| compound | symmetry | method | result |
|---|---|---|---|
| SrInAlTe4 | P4/nbm | r²SCAN+rVV10 shifted to the HSE06 gap | computed E_onset − E_g 0.35 eV; direct-transition absorption onset at α = 10 × 10⁴ cm⁻¹ 2.49 eV; α_dir(589 nm) 2.5 per μm; ideal solar cell efficiency for a 0.5 μm thick absorber with direct absorption only 20.1 % |
| paramontroseite VO₂ | Pnma, orthorhombic | r²SCAN+U shifted to the HSE06 gap | computed E_onset − E_g 0.32 eV; direct-transition absorption onset at α = 10 × 10⁴ cm⁻¹ 2.79 eV; α_dir(589 nm) 0.00 per μm; ideal solar cell efficiency for a 0.5 μm thick absorber with direct absorption only 7.9 % |
| Ag3 O14 P2 Sb3 | P2₁/c, monoclinic | r²SCAN shifted to the HSE06 gap | computed E_onset − E_g 0.75 eV; direct-transition absorption onset at α = 10 × 10⁴ cm⁻¹ 5.31 eV; α_dir(589 nm) 0.00 per μm; ideal solar cell efficiency for a 0.5 μm thick absorber with direct absorption only 5.1 % |
| Cs2 Se2 Te1 Ti1 | Cmcm, orthorhombic | r²SCAN+rVV10 shifted to the HSE06 gap | computed E_onset − E_g 0.01 eV; direct-transition absorption onset at α = 10 × 10⁴ cm⁻¹ 1.83 eV; ideal solar cell efficiency for a 0.5 μm thick absorber with direct absorption only 28.5 % |